Calculated properties

ordered Mg0.4Hg0.4Zn0.2Se [R3m] | r²SCAN (remark: doubtful) | mean lattice thermal conductivity at 300 K: 1.550 W/(m K) | lattice thermal conductivity across the c axis at 300 K: 1.987 W/(m K) | lattice thermal conductivity along the c axis at 300 K: 0.677 W/(m K) | mean lattice thermal conductivity at 300 K with a single isotope of each element: 1.575 W/(m K)
BiTeCl [P63mc] | PET-OMAD-S+D3(BJ) (machine-learned potential) | mean lattice thermal conductivity at 300 K: 2.337 W/(m K) | lattice thermal conductivity across the c axis at 300 K: 2.969 W/(m K) | lattice thermal conductivity along the c axis at 300 K: 1.073 W/(m K) | mean lattice thermal conductivity at 300 K with a single isotope of each element: 2.349 W/(m K)